[PBE+D3(BJ)] SnSiC2 (P63mc, hexagonal), -0.8% biaxial strain in the (0001) plane: calculated energy gap = 1.01 eV
[HSE06@PBE] Ge3Si3N8 (R3), on the lattice of Hf3Si3N8: calculated smallest valence-to-conduction band gap at the same k-point = 1.759 eV
[HSE06@PBE] HfPtS4 (P2/m, monoclinic), +0.8% biaxial strain in the (100) plane: calculated energy gap = 1.27 eV
[GGA-PBE] ScIn3N4 (Pm-3m, cubic): frequency of the lowest Γ-point optical mode (negative values denote imaginary frequencies) = 115.2 1/cm
[PBE+U] MgV2O4 (I41/a, tetragonal): unit-cell edge length a = 6.096 Å, c = 8.464 Å
[GGA-PBE] wurtzite AlSb (P63mc, hexagonal), +2.4% biaxial strain in the (0001) plane: energy relative to the unstrained structure = 11.64 meV per atom, mean biaxial stress (tension positive) = 2.502 GPa
[GGA-PBEsol] high quartz (SiO2) (remark: doubtful): directionally averaged hole effective mass (harmonic mean) = 2.683 m₀
[GGA-PBE] WHfC2 (P-6m2): ρ_calc = 12.02 g/cm³, average nearest-neighbour interatomic distance = 2.155 Å, unit-cell edge length a = 3.732 Å, c = 4.423 Å, mean bond length between the Hf site and its 4 nearest neighbours = 2.169 Å
[rigid-ion Morse (force field)] Zr2GeO6 (I4/mmm, tetragonal): frequency of the lowest Γ-point optical mode (negative values denote imaginary frequencies) = -172.6 1/cm
[PET-OMAD-S (machine-learned potential)] Pb3C2Ge (I-4m2, tetragonal) (remark: without LO-TO splitting): highest optical phonon frequency at Γ = 469 1/cm
[MACE-MPA-0 (machine-learned potential)] TiRuO4 (P21/c, monoclinic): cell volume per atom = 10.0 Å^3/atom
[PET-OMat-S (machine-learned potential)] ZrNbCN (Pmm2, orthorhombic): frequency of the lowest Γ-point optical mode (negative values denote imaginary frequencies) = 105.6 1/cm
[GGA-PBE] HfTi2VO8 (Pmmm, orthorhombic): largest atomic spin magnetic moment = 1.005 Bohr magnetons
[GGA-PBEsol] CdZn5S6 (P3m1, trigonal), at 1 GPa: CBM effective mass = 0.17 m₀
[PBE+D3(BJ)] MoWS4 (P-6m2), at 1 GPa: unit-cell edge length a = 3.142 Å, c = 11.95 Å, ρ_calc = 6.635 g/cm³, average nearest-neighbour interatomic distance = 2.400 Å, mean bond length between the W site and its 6 nearest neighbours = 2.404 Å
[PET-MAD-S 1.6 (machine-learned potential)] simple cubic Bi, at 0.5 GPa: shear modulus (VRH average) = 23.71 GPa, VRH Young's modulus = 61.17 GPa, C11 = 124.1 GPa, C12 = 10.80 GPa, C44 = 12.01 GPa [experiment: Bi (R-3m) at ambient pressure: Young's modulus 32 GPa (in tension); Bi (rhombohedral, R-3m) at ambient pressure: shear modulus 12.4 GPa]